Computed values

Q: What does hybrid DFT (HSE06) give for hexagonal PtSn (+1.5% biaxial strain in the (0001) plane)?
A: The lowest Γ-point phonon frequency excluding acoustic modes (imaginary reported as negative) is 68.80 cm^-1.

Q: What does MACE-MPA-0+D3(BJ) (machine-learned potential) give for MgZn5Te2Se4 (Cm, #8)?
A: The Debye temperature (elastic) is 220.6 K.

Q: What does DFT (PBEsol) give for HfNb2Mo3 (Cmmm, #65)?
A: The mean atomic volume is 16.7 Å^3/atom.

Task: estimate the mBEEF result for Ti2TaNbN4 (I4/mmm, #139).
Answer: mean atomic volume 10.0 Å^3/atom

Task: estimate the WC result for OsTeSe (Pmn21, #31).
Answer: theoretical smallest direct gap 0.922 eV

Task: estimate the TASK result for Al4AsSb3 (R3m, #160).
Answer: harmonic average of the effective mass of holes over crystal directions 0.251 m_0

Q: What does MACE-MPA-0 (machine-learned potential) give for WAlO4 (Cmmm, #65) (+1.2% biaxial strain in the (010) plane) (remark: doubtful: it relaxed to a cell whose proportions differ from the given one's by over 8%; without LO-TO splitting)?
A: The highest-frequency Γ mode without LO–TO splitting is 724 cm^-1.

Q: What does DFT (PBEsol) give for Y3CuSnS7 (P63, #173) (+2% biaxial strain in the (0001) plane) (remark: without LO-TO splitting)?
A: The highest-frequency Γ mode without LO–TO splitting is 401 cm^-1.